Computed values

| formula | symmetry | functional | refractive index at long wavelengths | electronic permittivity | refractive index at 589 nm | birefringence at long wavelengths | birefringence at 589 nm | Abbe number |
|---|---|---|---|---|---|---|---|---|
| C3H10Cd2N2Se2 | Cmc2_1, no. 36 | r²SCAN+rVV10 shifted to the HSE06 gap | 1.95 | 3.80 | 2.03 | 0.046 | 0.064 | 15 |